Simulation summary

| Formula | Space group | Case | Theory | Result |
|---|---|---|---|---|
| Ti2VC2N | C2/m | - | PBEsol+DMFT | largest screened d-shell local moment in the paramagnetic phase 0.257 Bohr magnetons; largest instantaneous d-shell moment m_inst 1.754 Bohr magnetons; ratio of the quasiparticle effective mass to the band mass 1.248 |
| orthorhombic NiGe | - | - | PBEsol+DMFT | largest screened d-shell local moment in the paramagnetic phase 0.028 Bohr magnetons; largest instantaneous d-shell moment m_inst 0.986 Bohr magnetons; ratio of the quasiparticle effective mass to the band mass 1.157 |
| Pd2PtSe6 | R-3 | - | PBEsol+DMFT | largest screened d-shell local moment in the paramagnetic phase 0.038 Bohr magnetons; largest instantaneous d-shell moment m_inst 0.952 Bohr magnetons; ratio of the quasiparticle effective mass to the band mass 1.032 |
| V3GaN | Cmcm | - | PBEsol+DMFT | largest screened d-shell local moment in the paramagnetic phase 0.258 Bohr magnetons; largest instantaneous d-shell moment m_inst 1.869 Bohr magnetons; ratio of the quasiparticle effective mass to the band mass 1.369 |
| TiWSe2Te2 | P-6m2 | on the lattice of NbWSe2Te2 | PBEsol+DMFT | largest screened d-shell local moment in the paramagnetic phase 0.151 Bohr magnetons; largest instantaneous d-shell moment m_inst 1.608 Bohr magnetons; ratio of the quasiparticle effective mass to the band mass 1.099 |
| Mg2RuGa3 | R-3m | - | PBEsol+DMFT | largest screened d-shell local moment in the paramagnetic phase 0.098 Bohr magnetons; largest instantaneous d-shell moment m_inst 1.381 Bohr magnetons; ratio of the quasiparticle effective mass to the band mass 1.079 |
| PtNiGeSi | Pmm2 | - | PBEsol+DMFT | largest screened d-shell local moment in the paramagnetic phase 0.022 Bohr magnetons; largest instantaneous d-shell moment m_inst 0.979 Bohr magnetons; ratio of the quasiparticle effective mass to the band mass 1.079 |
| FeCo3B2 | Fmm2 | - | PBEsol+DMFT | largest screened d-shell local moment in the paramagnetic phase 1.456 Bohr magnetons; largest instantaneous d-shell moment m_inst 2.156 Bohr magnetons; ratio of the quasiparticle effective mass to the band mass 2.228 |
| MnHfN2 | P3m1 | using the ZnHfN2 cell parameters | PBEsol+DMFT | largest screened d-shell local moment in the paramagnetic phase 4.593 Bohr magnetons; largest instantaneous d-shell moment m_inst 4.639 Bohr magnetons |
| MgNbPt2 | Cmmm | - | PBEsol+DMFT | largest screened d-shell local moment in the paramagnetic phase 0.142 Bohr magnetons; largest instantaneous d-shell moment m_inst 1.733 Bohr magnetons; ratio of the quasiparticle effective mass to the band mass 1.077 |
| FeSi | Pm-3m | - | PBEsol+DMFT | largest screened d-shell local moment in the paramagnetic phase 0.119 Bohr magnetons; largest instantaneous d-shell moment m_inst 1.553 Bohr magnetons; ratio of the quasiparticle effective mass to the band mass 1.303 |
| ZrV2CuN | P4/mmm | using the ZrTi2CuN cell parameters | PBEsol+DMFT | largest screened d-shell local moment in the paramagnetic phase 0.997 Bohr magnetons; largest instantaneous d-shell moment m_inst 2.142 Bohr magnetons; ratio of the quasiparticle effective mass to the band mass 2.171 |
| Fe7NiN2 | I4/mmm | - | PBEsol+DMFT | largest screened d-shell local moment in the paramagnetic phase 2.759 Bohr magnetons; largest instantaneous d-shell moment m_inst 2.907 Bohr magnetons |
| Sc3Rh3FeCo2Cd3 | Imm2 | - | PBEsol+DMFT | largest screened d-shell local moment in the paramagnetic phase 2.308 Bohr magnetons; largest instantaneous d-shell moment m_inst 2.534 Bohr magnetons |
| LiRhS2 | P-3m1 | - | PBEsol+DMFT | largest screened d-shell local moment in the paramagnetic phase 0.000 Bohr magnetons; largest instantaneous d-shell moment m_inst 1.159 Bohr magnetons |
| delafossite PdCoO2 | - | uniaxial strain ∥ [0001]: +1.5% | PBEsol+DMFT | largest screened d-shell local moment in the paramagnetic phase 0.070 Bohr magnetons; largest instantaneous d-shell moment m_inst 1.035 Bohr magnetons; ratio of the quasiparticle effective mass to the band mass 1.246 |
| SbRh3 | Pm-3m | - | PBEsol+DMFT | largest screened d-shell local moment in the paramagnetic phase 0.050 Bohr magnetons; largest instantaneous d-shell moment m_inst 1.226 Bohr magnetons; ratio of the quasiparticle effective mass to the band mass 1.166 |
| TiSe2 | P63mc | - | PBEsol+DMFT | largest screened d-shell local moment in the paramagnetic phase 0.046 Bohr magnetons; largest instantaneous d-shell moment m_inst 1.465 Bohr magnetons; ratio of the quasiparticle effective mass to the band mass 1.106 |
| MgRuRhSi | F-43m | - | PBEsol+DMFT | largest screened d-shell local moment in the paramagnetic phase 0.065 Bohr magnetons; largest instantaneous d-shell moment m_inst 1.361 Bohr magnetons; ratio of the quasiparticle effective mass to the band mass 1.117 |
| Fe2IrAu | C2/m | - | PBEsol+DMFT | largest screened d-shell local moment in the paramagnetic phase 2.593 Bohr magnetons; largest instantaneous d-shell moment m_inst 2.812 Bohr magnetons |
| ScHfV2P2 | I4mm | - | PBEsol+DMFT | largest screened d-shell local moment in the paramagnetic phase 0.132 Bohr magnetons; largest instantaneous d-shell moment m_inst 1.805 Bohr magnetons; ratio of the quasiparticle effective mass to the band mass 1.171 |
| WTiN | P2/m | - | PBEsol+DMFT | largest screened d-shell local moment in the paramagnetic phase 0.086 Bohr magnetons; largest instantaneous d-shell moment m_inst 1.508 Bohr magnetons; ratio of the quasiparticle effective mass to the band mass 1.085 |
| RhIr7 | Fm-3m | - | PBEsol+DMFT | largest screened d-shell local moment in the paramagnetic phase 0.086 Bohr magnetons; largest instantaneous d-shell moment m_inst 1.278 Bohr magnetons; ratio of the quasiparticle effective mass to the band mass 1.019 |
| HfTi2N2 | C2/m | - | PBEsol+DMFT | largest screened d-shell local moment in the paramagnetic phase 0.084 Bohr magnetons; largest instantaneous d-shell moment m_inst 1.505 Bohr magnetons; ratio of the quasiparticle effective mass to the band mass 1.142 |
| NbAu4 | I4/m | - | PBEsol+DMFT | largest screened d-shell local moment in the paramagnetic phase 0.476 Bohr magnetons; largest instantaneous d-shell moment m_inst 1.842 Bohr magnetons; ratio of the quasiparticle effective mass to the band mass 1.240 |
| LuCr2Si2 | I4/mmm | - | PBEsol+DMFT | largest screened d-shell local moment in the paramagnetic phase 1.088 Bohr magnetons; largest instantaneous d-shell moment m_inst 2.251 Bohr magnetons; ratio of the quasiparticle effective mass to the band mass 2.148 |
| Mn2SnS4 | Cmmm | sheared by +0.75% between the [010] and [100] axes | PBEsol+DMFT | largest screened d-shell local moment in the paramagnetic phase 4.776 Bohr magnetons; largest instantaneous d-shell moment m_inst 4.798 Bohr magnetons |
| Fe2Rh | Fd-3m | - | PBEsol+DMFT | largest screened d-shell local moment in the paramagnetic phase 1.939 Bohr magnetons; largest instantaneous d-shell moment m_inst 2.454 Bohr magnetons |
| LaLuCo2Si2 | Imma | - | PBEsol+DMFT | largest screened d-shell local moment in the paramagnetic phase 0.126 Bohr magnetons; largest instantaneous d-shell moment m_inst 1.384 Bohr magnetons; ratio of the quasiparticle effective mass to the band mass 1.157 |
| FePt2Ni | Cmmm | - | PBEsol+DMFT | largest screened d-shell local moment in the paramagnetic phase 2.819 Bohr magnetons; largest instantaneous d-shell moment m_inst 2.982 Bohr magnetons |
| Zr3IrCuNiAl3 | P-6 | - | PBEsol+DMFT | largest screened d-shell local moment in the paramagnetic phase 0.023 Bohr magnetons; largest instantaneous d-shell moment m_inst 0.977 Bohr magnetons; ratio of the quasiparticle effective mass to the band mass 1.019 |
| L12 CoPt3 | - | - | PBEsol+DMFT | largest screened d-shell local moment in the paramagnetic phase 1.764 Bohr magnetons; largest instantaneous d-shell moment m_inst 1.980 Bohr magnetons |